{"formula": "a free-standing (100) film of 8 cation layers cut from anatase (I41/amd) TiO2", "case": "2×1 cell, with 2 × (O replaced by 2 Cl) on each face per 72 Å² cell", "xc": "r2SCAN+rVV10", "remark": "not checked against measurements", "percent change in the distance between cation planes 1 and 2 with respect to the bulk (counting inward from each surface and averaging the two) [%]": 1.6, "percent change in the distance between cation planes 2 and 3 with respect to the bulk (counting inward from each surface and averaging the two) [%]": 0.8, "percent change in the distance between cation planes 3 and 4 with respect to the bulk (counting inward from each surface and averaging the two) [%]": 0.8, "percent change in the distance between cation planes 4 and 5 with respect to the bulk (counting inward from each surface and averaging the two) [%]": 0.2}
{"formula": "HBr on clean B3 (zinc-blende) ZnS(110)", "case": "adsorbed without dissociation, 0.82/nm²", "xc": "RPBE-D3//r2SCAN+rVV10", "remark": "the same calculation in r2SCAN+rVV10 missed its lab check; at best metastable, as a reacted form is lower in r2SCAN+rVV10", "adsorption energy, defined as E(adsorbate/surface) − E(surface) − E(free adsorbate) [eV]": -0.31}
{"formula": "4H-SiC", "sg": "P6₃mc, no. 186", "case": "vacancy on the Si sublattice adjacent to S at the C position, 4H polytype, charge 0, spin 1, on the hexagonal site of C and the hexagonal site of Si, about Cs symmetry, nucleus: C with 3 Si at 1.82 Å, 3.33 Å from the atom with the most spin", "xc": "HSE06", "carbon-13 contact hyperfine coupling [MHz]": 52.8, "anisotropic ¹³C HFC A_aniso (A∥ = A_iso + 2A_aniso) [MHz]": 19.6, "site spin magnetisation (Voronoi-cell integration) [electrons]": 0.442, "N_s↑ − N_s↓ in the atom's PAW sphere [electrons]": 0.022, "l = 1 component of the spin population in the atom's PAW sphere [electrons]": 0.226}
{"formula": "bare Re(0001)", "case": "ordered monolayer of the carboxylic acid C13H26O2 (R-COOH → RCOO* + ½ H2, R = dodecyl), 3.81 molecules per nm², 1 per cell", "xc": "optB88-vdW on rev-vdW-DF2 geometries", "remark": "not checked against measurements; noisy by about 0.05 eV", "Φ_bare [eV]": 5.26}
{"formula": "β-Si₃N₄(0001) slab terminated by 6.0 OH and 6.0 NH per square nanometer of surface", "case": "surface O atom (bonded to Si, and to Zr of the adsorbate; accepting 2 H bonds from N; 0.2 Å above the adsorbate-free surface's top heavy atom) beside reacted ZrCp(NMe2)3 (turned into C11H24N3Zr (with H from the slab, on O)), areal coverage of 0.67 per square nanometer", "xc": "HSE06 ΔSCF on r2SCAN+rVV10 geometries", "remark": "its lab check passed, but had no case like this; the surface is metastable, as it has a lower form; other products may be lower", "binding energy E_b of the oxygen 1s level with respect to the vacuum level of the surface without adsorbates (calibrated to one measured line) [eV]": 535.66}
{"formula": "Ga-Zn-O in the amorphous phase (Ga:Zn at. ratio 5:1)", "case": "O atom (bonded to 3 Ga; 2.72 Å from the defect) at an O vacancy holding one H (charge -1; as H on metal; the missing O was bonded to 3 Ga; nearest metals Ga at 1.6 Å, Ga at 1.7 Å, Ga at 2.1 Å, Ga at 3.2 Å and Ga at 3.6 Å)", "xc": "LAK on r2SCAN geometries", "remark": "such values missed their lab check; a learned potential made the glass; metals trap two of the electrons", "C_Q(¹⁷O) [MHz]": 4.45}
{"formula": "α-cristobalite SiO₂(101) slab with single (Q3) silanols at a coverage of 4.9 nm⁻²", "case": "C atom (in C12H14Y; bonded to 3 C and Y; one of 2 alike) of the adsorbed product of the step O-H* + Y(MeCp)3 → O-Y(MeCp)2* + MeCpH, areal coverage of 0.61 per square nanometer", "xc": "r2SCAN ΔSCF on r2SCAN+rVV10 geometries", "remark": "its lab check passed, but had no case like this; the product may have lower forms", "binding energy E_b of the carbon 1s level with respect to the vacuum level of the surface without adsorbates (calibrated to one measured line) [eV]": 289.46}
{"formula": "fluorinated MgO(111) (13.1 bridging F nm⁻²) with 6.6 HF nm⁻² adsorbed", "case": "surface unit cell of 0.92 nm²", "xc": "r2SCAN+rVV10", "remark": "a rebuilt layer, which a real surface needn't reach", "change in vacuum level on surface modification, aligned to the potential in the slab interior [eV]": -0.38}
{"formula": "manganese-doped 4H-SiC (P6_3mc) with [Mn_Si] = 7.6×10²⁰ cm⁻³ (1.56% of that sublattice)", "case": "ordered neutral k-site dopants, 4 C neighbors, undoped-host lattice (r2SCAN), site sym. 3m, w/o SOC", "xc": "LAK on r2SCAN geometries", "remark": "not checked against measurements; another form is close in energy, and other methods may prefer it; the conduction band edge is ill-defined", "doping-induced energy shift of the lowest sublevel of the split minority-spin conduction band minimum [eV]": -0.174, "spectral weight of the lowest minority-spin CBM-derived level [%]": 47, "shift due to doping of the second-lowest minority-spin level arising from the splitting of the conduction band minimum (CBM) [eV]": 0.100, "share of the conduction-band-edge spectral weight in its second-lowest split component (minority spin) [%]": 29, "minority-spin ΔE_CB of the third-lowest split conduction band edge level on doping [eV]": 0.425, "spectral weight of the third-lowest level into which the conduction band edge splits, minority spin [%]": 8}
{"formula": "hydroxylated (111) surface of bixbyite-type Y₂O₃ with a bridging OH coverage of 3.1 nm⁻²", "case": "C atom (in C6H6N; bonded to H and 2 C, and to Y of the surface; one of 2 alike) of the adsorbed product of the step OH* + aniline → NHPh* + H2O, areal coverage of 0.52 per square nanometer", "xc": "PBEsol ΔSCF on r2SCAN+rVV10 geometries", "remark": "not checked against measurements; the product may have lower forms", "core-level C 1s binding-energy shift (relative to C bonded to H and 2 C in gaseous aniline, C-C 1.39 to 1.40 Å) [eV]": -1.57}
{"formula": "bare amorphous InGaZnO4", "case": "reaction ZrCl4 → ZrCl3* + Cl* (dissociative adsorption), 1.16 nm² cell", "xc": "r2SCAN+rVV10", "remark": "one patch of a glass that a learned potential made", "saddle-point distance R(Zr···O) of the bond formed in the reaction [angstrom]": 2.00, "saddle-point distance R(Cl···Ga) of the bond formed in the reaction [angstrom]": 2.73, "TS bond length of the scissile Zr-Cl bond [angstrom]": 3.25}
{"formula": "clean Si(111) 2×2 adatom reconstruction", "case": "band of the Si-Ge stretch of GeH3 bonded to Si (mixed with the motion of the slab's own bonds; 2 modes per cell) at the reacting site after the step Ge2H6(g) → GeH3* + GeH3* (at an adatom and the nearest rest atom (bare Si and bare Si)), 1.5 nm² supercell", "xc": "r2SCAN+rVV10", "remark": "not checked against measurements; the product may have lower forms; less sure, as it couples to atoms that were held", "surface-normal component of the infrared intensity per cell [km/mol]": 4.4}
{"formula": "an adlayer of SiCl on Si/Ti-terminated Ti5Si3(0001)", "case": "1.44 nm² cell", "xc": "rev-vdW-DF2", "remark": "not checked against measurements", "mean energy of formation per adspecies at a surface density of 8.3 nm⁻², relative to SiH₄(g), HCl(g) and H₂(g) [eV]": -1.44, "mean energy of formation per adspecies at a surface density of 10.4 nm⁻², relative to SiH₄(g), HCl(g) and H₂(g) [eV]": -1.25}
{"formula": "silicon-rich hydrogenated amorphous silicon nitride (SiN:H) with 13% H (modelled as Si52N56H16)", "case": "reaction Si-Si + HCl → Si-Cl + H-Si of one molecule with one Si-Si bond, at one 2.43 Å bond picked for a low transition state, with the attacked Si bonded to 3 N and 1 Si, and the leaving Si to 1 H, 2 N and 1 Si at angles of 106°, 110° and 117° to the bond", "xc": "r2SCAN+rVV10", "remark": "this method missed its lab check on reaction energies; the glass is a bond-switching model; other bonds change too; the attacked bond doesn't fully break", "change in Gibbs free energy on reaction at 1 bar per gaseous species and 25 °C [eV]": 0.83, "change in Gibbs free energy on reaction at 1 bar per gaseous species and 400 °C [eV]": 1.46, "change in Gibbs free energy on reaction at 1 bar per gaseous species and 900 °C [eV]": 2.28}
{"formula": "Ga-Zn-O in the amorphous phase (Ga:Zn at. ratio 1:5)", "case": "O atom (bonded to 1 Ga and 2 Zn; 3.20 Å from the defect) at interstitial H (charge -1; as a hydroxyl; nearest metals Zn at 2.3 Å, Zn at 2.5 Å, Zn at 2.8 Å, Zn at 3.0 Å and Zn at 3.4 Å)", "xc": "r2SCAN", "remark": "not checked against measurements; a learned potential made the glass; metals trap two of the electrons, and in HSE06 such forms are almost never as stable as charge +1; includes a lasting rearrangement of the glass; without the cell's charged background, about 0.2 eV higher per unit of positive charge; with the core hole its sign may differ", "initial-state oxygen 1s core-electron binding energy minus its mean value in the film without defects [eV]": -0.13, "initial-state oxygen 1s core-electron binding energy minus that of the same atom without the defect [eV]": -0.10}
{"formula": "subsurface H interstitial in Mo(100)", "case": "H in its lowest-energy position at 2.15–4.3 Å depth, 1.3 atoms nm⁻²", "xc": "RPBE on rescaled rev-vdW-DF2 geometries", "remark": "the same calculation in rev-vdW-DF2 missed its lab check on pure metals", "energy difference ΔE with respect to H at the surface adsorption site [eV]": 1.21}